Calculated properties

[r²SCAN] La3Mn4Sn4 (Immm) (remark: not the ground state): lattice constant a = 4.704 Å, lattice constant b = 7.563 Å, lattice constant c = 15.52 Å, density = 6.685 g/cm³, mean distance to the nearest neighbour = 2.942 Å, mean distance from La to its 6 nearest neighbours = 3.370 Å
[r²SCAN] Ag2SnSb (P21/m): lattice constant a = 6.254 Å, lattice constant b = 3.432 Å, lattice constant c = 8.585 Å
[r²SCAN] BaMgPtGe2 (I-4m2): lattice constant a = 4.437 Å, lattice constant c = 11.26 Å, density = 7.522 g/cm³, mean distance to the nearest neighbour = 2.801 Å, shortest distance between two atoms = 2.645 Å
[r²SCAN] Zr7As4 (P-1), Pb atom occupying an As lattice site (site 4 of 4), 1 in 16: lattice constant a = 3.723 Å, lattice constant b = 8.374 Å, lattice constant c = 15.19 Å, mean distance from the doped site to its 8 nearest neighbours = 2.935 Å, change in volume per atom = 1.326 %
[r²SCAN] Mg2Rh5B4 (Fmmm): lattice constant a = 5.391 Å, lattice constant b = 9.396 Å, lattice constant c = 11.13 Å
[r²SCAN] Sr2Pt3AgSn4 (P-4m2): lattice constant a = 4.671 Å, lattice constant c = 10.80 Å
[r²SCAN] Mg2CuTeO6 (P1): lattice constant a = 5.015 Å, lattice constant b = 5.213 Å, lattice constant c = 5.336 Å
[r²SCAN] Co3Ni3Cu (P63/m), Zn substituting for Ni, 1 in 12: lattice constant a = 6.577 Å, lattice constant c = 4.050 Å, mean distance from the doped site to its 12 nearest neighbours = 2.510 Å, change in volume per atom = 0.759 %
[HSE] AuInTe2 (I-42m): lattice constant a = 8.905 Å, lattice constant b = 8.905 Å, lattice constant c = 14.32 Å, density = 6.634 g/cm³, mean distance to the nearest neighbour = 2.649 Å, mean distance from Te to its 3 nearest neighbours = 2.760 Å
[r²SCAN] TlSe-type InGaTe2, Ge atom occupying a Ga lattice site, 1 in 8: lattice constant a = 8.557 Å, lattice constant c = 6.775 Å, mean distance from the doped site to its 4 nearest neighbours = 2.700 Å, change in volume per atom = 0.140 %
[r²SCAN] MnNiN2 (I-42d), Fe atom occupying a Ni lattice site, 1 in 8: lattice constant a = 4.263 Å, lattice constant c = 8.452 Å, mean distance from the doped site to its 4 nearest neighbours = 1.822 Å, change in volume per atom = -0.368 %
[GGA-PBEsol] Ru3Ga2Al, (010) surface slab, about 13 Å thick ({110} on the underlying cubic axes): lattice constant a = 2.990 Å, lattice constant b = 4.215 Å, mean distance to the nearest neighbour = 2.562 Å, height between the outermost atoms = 10.66 Å
[r²SCAN+rVV10] Pt4SSe6Te (P1): lattice constant a = 3.748 Å, lattice constant b = 6.490 Å, lattice constant c = 11.16 Å
[HSE] CsCu3O2 (P-3m1), Ni atom occupying a Cu lattice site, 1 in 18: lattice constant a = 5.293 Å, lattice constant c = 5.591 Å, mean distance from the doped site to its 2 nearest neighbours = 1.814 Å, change in volume per atom = 0.015 %
[r²SCAN] Ti5Ru4Ga (P4/mmm): lattice constant a = 3.084 Å, lattice constant c = 15.37 Å
[r²SCAN] Hf2NiCu3Al2 (P3m1): lattice constant a = 4.153 Å, lattice constant c = 7.907 Å